DFT results

surface obtained by adding 1.2 Cl atoms per nm² to bare W(110), recoil ejection of WCl from the surface, outward-normal kick to the whole WCl group incl. shared ligands, 10 W-W and 2 Cl-W bonds to the surface, W 1.91 Å below the highest atom, 0.85 nm² cell, 0 K, single trajectory at 11.95 eV recoil | r²SCAN molecular dynamics | maximum attractive force on the departing WCl: 4.31 eV/Å | WCl displacement along the outward normal at peak force: 1.64 Å | angle between the WCl velocity and the surface normal at the moment of escape: 18 ° | surface-parallel component of the WCl translational energy at escape: 0.02 eV | internal kinetic energy of WCl at the moment of escape: 0.55 eV | lattice kinetic energy as the departing WCl clears the slab: 0.67 eV